Calculated properties

We ran HSE06 on r2SCAN geometries on an In atom (neighbours O at 2.15, 2.16, 2.18, 2.23, 2.24 and 2.38 Å; nearest metal Ga at 3.04 Å; 5.19 Å from the defect) at an O vacancy (charge +1; the missing O was bonded to 1 In, 1 Ga and 1 Zn; nearest metals In at 1.9 Å, Zn at 2.2 Å, Ga at 2.8 Å, Zn at 3.1 Å and Zn at 3.3 Å) in amorphous In-Ga-Zn oxide (In:Ga:Zn = 1:1:4) (remark: a learned potential made the glass; it may ionize in a larger cell; this form is never the stable one in HSE06) and found that its atomic s spin population ρs in the PAW sphere is 0.005 electrons, its p-projected spin density integrated over the atomic PAW sphere is 0.001 electrons and its d component of the site-projected spin magnetisation (PAW sphere) is 0.000 electrons.
When a Zn atom (neighbours O at 1.93, 2.01, 2.03, 2.11 and 2.38 Å; H at 1.89 Å; nearest metal Zn at 2.76 Å; 1.89 Å from the defect) at interstitial H (charge 0; as H on metal; nearest metals Zn at 1.8 Å, Zn at 1.9 Å, Zn at 2.4 Å, In at 2.6 Å and In at 2.9 Å) in amorphous oxide of In and Zn in the atomic ratio 2:1 is calculated with HSE06 on r2SCAN geometries (remark: a learned potential made the glass; the structure isn't a minimum in HSE06; this form is never the stable one in HSE06), the atomic s spin population ρs in the PAW sphere is -0.007 electrons, the p-projected spin density integrated over the atomic PAW sphere is 0.000 electrons and the d component of the site-projected spin magnetisation (PAW sphere) is 0.043 electrons.
We ran LAK on r2SCAN geometries on a Ga atom (neighbours O at 1.83, 1.83 and 1.88 Å; H at 1.56 Å; nearest metal Zn at 2.88 Å; 1.56 Å from the defect) at an O vacancy holding one H (charge 0; as H on metal; the missing O was bonded to 2 Ga and 1 Zn; nearest metals Ga at 1.7 Å, Zn at 1.9 Å, Ga at 1.9 Å, Ga at 2.9 Å and Zn at 3.5 Å) in amorphous In-Ga-Zn-O (In:Ga:Zn = 1:3:2) (remark: a learned potential made the glass; this form is never the stable one in HSE06) and found that its atomic s spin population ρs in the PAW sphere is 0.026 electrons, its p-projected spin density integrated over the atomic PAW sphere is 0.028 electrons and its d component of the site-projected spin magnetisation (PAW sphere) is 0.005 electrons.
When a Ga atom (neighbours O at 1.80, 1.81 and 1.83 Å; nearest metal In at 2.79 Å; 1.89 Å from the defect) with the most spin in its sphere at an O vacancy (charge +1; the missing O was bonded to 1 In, 1 Ga and 1 Zn; nearest metals Ga at 1.9 Å, In at 2.1 Å, Zn at 2.1 Å, Zn at 3.4 Å and Ga at 3.5 Å) in amorphous In-Ga-Zn oxide (In:Ga:Zn = 1:2:1) is calculated with r²SCAN (remark: a learned potential made the glass; this form is never the stable one in HSE06), the atomic s spin population ρs in the PAW sphere is 0.045 electrons, the p-projected spin density integrated over the atomic PAW sphere is 0.066 electrons and the d component of the site-projected spin magnetisation (PAW sphere) is 0.013 electrons.
We ran LAK on r2SCAN geometries on a Ga atom (neighbours O at 1.81, 1.87 and 1.89 Å; nearest metal Zn at 3.01 Å; 1.7 Å from the defect) with the most spin in its sphere at an O vacancy (charge +1; the missing O was bonded to 2 Ga and 1 Zn; nearest metals Ga at 1.7 Å, Ga at 1.8 Å, Zn at 3.3 Å, Ga at 3.9 Å and In at 3.9 Å) in amorphous InGaZnO4 of low density (5.24 g/cm³) (remark: a learned potential made the glass; this form is never the stable one in HSE06) and found that its atomic s spin population ρs in the PAW sphere is 0.093 electrons, its p-projected spin density integrated over the atomic PAW sphere is 0.094 electrons and its d component of the site-projected spin magnetisation (PAW sphere) is 0.003 electrons.
When a Ga atom (neighbours O at 1.83, 1.91 and 1.93 Å; nearest metal Ga at 3.02 Å; 2.03 Å from the defect) with the most spin in its sphere at an O vacancy holding one H (charge 0; as H on metal; the missing O was bonded to 1 Ga and 3 Zn; nearest metals Ga at 2.0 Å, Zn at 2.0 Å, Zn at 2.3 Å, Zn at 2.6 Å and Ga at 3.5 Å) in amorphous Ga-Zn oxide (Ga:Zn = 1:2) is calculated with HSE06 on r2SCAN geometries (remark: a learned potential made the glass; this form is never the stable one in HSE06), the atomic s spin population ρs in the PAW sphere is 0.165 electrons, the p-projected spin density integrated over the atomic PAW sphere is 0.114 electrons and the d component of the site-projected spin magnetisation (PAW sphere) is 0.007 electrons.
When an In atom (neighbours O at 2.05, 2.05, 2.10, 2.19 and 2.58 Å; nearest metal Ga at 3.18 Å; 4.23 Å from the defect) at an O vacancy (charge +1; the missing O was bonded to 3 In and 1 Ga; nearest metals In at 1.9 Å, In at 2.1 Å, Ga at 2.4 Å, In at 2.6 Å and In at 3.8 Å) in amorphous In-Ga oxide (In:Ga = 1:1) is calculated with LAK on r2SCAN geometries (remark: a learned potential made the glass; this form is never the stable one in HSE06), the atomic s spin population ρs in the PAW sphere is 0.003 electrons, the p-projected spin density integrated over the atomic PAW sphere is 0.004 electrons and the d component of the site-projected spin magnetisation (PAW sphere) is 0.001 electrons.
When a Ga atom (neighbours O at 1.83, 1.85, 1.88 and 1.89 Å; nearest metal Ga at 3.02 Å; 4.37 Å from the defect) at an O vacancy holding one H (charge 0; as H on metal; the missing O was bonded to 2 Ga and 1 Zn; nearest metals Ga at 1.8 Å, Ga at 2.0 Å, Zn at 2.1 Å, Ga at 2.9 Å and Ga at 3.6 Å) in amorphous In-Ga-Zn-O (In:Ga:Zn = 1:4:1) is calculated with LAK on r2SCAN geometries (remark: a learned potential made the glass; it may ionize in a larger cell; this form is never the stable one in HSE06), the atomic s spin population ρs in the PAW sphere is 0.011 electrons, the p-projected spin density integrated over the atomic PAW sphere is 0.006 electrons and the d component of the site-projected spin magnetisation (PAW sphere) is 0.001 electrons.
When an In atom (neighbours O at 2.08, 2.13, 2.13, 2.15, 2.16 and 2.56 Å; nearest metal Zn at 2.99 Å; 4.53 Å from the defect) at an O vacancy holding one H (charge 0; as H on metal; the missing O was bonded to 1 In and 3 Zn; nearest metals Zn at 1.9 Å, Zn at 2.2 Å, In at 2.2 Å, Zn at 2.4 Å and Zn at 3.2 Å) in amorphous In-Ga-Zn-O (In:Ga:Zn = 2:1:3) is calculated with LAK on r2SCAN geometries (remark: a learned potential made the glass; it may ionize in a larger cell; this form is never the stable one in HSE06), the atomic s spin population ρs in the PAW sphere is 0.003 electrons, the p-projected spin density integrated over the atomic PAW sphere is 0.003 electrons and the d component of the site-projected spin magnetisation (PAW sphere) is 0.001 electrons.
We ran HSE06 on r2SCAN geometries on a Zn atom (neighbours O at 2.04, 2.09, 2.11, 2.12 and 2.17 Å; H at 1.75 Å; nearest metal In at 3.00 Å; 1.75 Å from the defect) at interstitial H (charge 0; as H on metal; nearest metals Zn at 1.7 Å, Zn at 2.3 Å, In at 2.7 Å, Ga at 2.7 Å and Zn at 3.0 Å) in amorphous In-Ga-Zn-O (In:Ga:Zn = 1:1:2) (remark: a learned potential made the glass; this form is never the stable one in HSE06) and found that its atomic s spin population ρs in the PAW sphere is -0.005 electrons, its p-projected spin density integrated over the atomic PAW sphere is 0.012 electrons and its d component of the site-projected spin magnetisation (PAW sphere) is 0.052 electrons.
We ran r²SCAN on an In atom (neighbours O at 2.07, 2.11, 2.12, 2.17 and 2.32 Å; nearest metal Zn at 3.05 Å; 4.99 Å from the defect) at an O vacancy (charge +1; the missing O was bonded to 2 In and 1 Zn; nearest metals In at 2.0 Å, Zn at 2.1 Å, In at 2.2 Å, In at 3.1 Å and In at 3.3 Å) in amorphous oxide of In and Zn in the atomic ratio 1:1 (remark: a learned potential made the glass; it may ionize in a larger cell; this form is never the stable one in HSE06) and found that its atomic s spin population ρs in the PAW sphere is 0.002 electrons, its p-projected spin density integrated over the atomic PAW sphere is 0.001 electrons and its d component of the site-projected spin magnetisation (PAW sphere) is 0.001 electrons.
We ran r²SCAN on a Ga atom (neighbours O at 1.79, 1.81, 1.81 and 1.97 Å; nearest metal Ga at 2.84 Å; 2.7 Å from the defect) at interstitial H (charge 0; as unbonded H; nearest metals Ga at 2.4 Å, Ga at 2.7 Å, Ga at 2.8 Å, Ga at 2.9 Å and Ga at 3.0 Å) in amorphous Ga2O3 (remark: a learned potential made the glass; this form is never the stable one in HSE06) and found that its atomic s spin population ρs in the PAW sphere is -0.001 electrons, its p-projected spin density integrated over the atomic PAW sphere is -0.002 electrons and its d component of the site-projected spin magnetisation (PAW sphere) is 0.000 electrons.